Computed values

crystal; space group; case; functional; remark; result
CaVB3O7; Cmme, no. 67; -; PBE+U; -; volume 9.2 Å³ per atom
Sn2TaZrO6; R3m; -; WC; doubtful: it includes the strain energy of another functional's geometry; formation energy -2.24 eV per atom
La4Pd3Rh; Cm, no. 8; Cm-ordered; r²SCAN+SOC; -; density of states within about 0.4 eV of the Fermi level 0.663 states/eV per atom
Cs2Rb2KCuSb2; R-3m, no. 166; biaxial ε_∥ = -1%, (10-10) plane; DFT (r2SCAN); -; volume 40.7 Å³ per atom
Hg2MgSeTe2; P3m1; -; PBE0; -; calculated smallest direct gap 1.131 eV
ZnIr2Ge; Fm-3m, no. 225; -; PET-OMat-S (machine-learned potential); -; volume 14.2 Å³ per atom
W2Mo2STe7; P3m1, no. 156; -; rev-vdW-DF2; -; volume 24.4 Å³ per atom
CdHg4Se5; I-4, no. 82; biaxial ε_∥ = -1.5%, (001) plane; Stillinger-Weber (force field); -; "energy relative to the unstrained cell 2.812 meV/atom; mean in-plane stress, positive in tension -1.070 GPa"
Ag2Cu5; I4/mmm; -; DFT (PBEsol); -; density of states within about 0.2 eV of the Fermi level 0.297 states/eV per atom
Ta5WCo4; P4/mmm, no. 123; -; DFT (r2SCAN); doubtful: a missing or small moment may come from starting with too little spin, or none; volume 14.6 Å³ per atom
Ca2AgPd3Al4; P-4m2, no. 115; -; PET-OMAD-S (machine-learned potential); without LO-TO splitting; highest zone-center phonon frequency 316 cm⁻¹
MoReS4; P-3m1, no. 164; -; r²SCAN+D3(BJ); -; calculated band gap 0.00 eV